Computed values

Within PBEsol, the (001) surface of monoclinic Ba2Sr8Mg (space group C2/m, no. 12) (film 8.7 angstroms in thickness) is found to have a work function of 2.68 eV.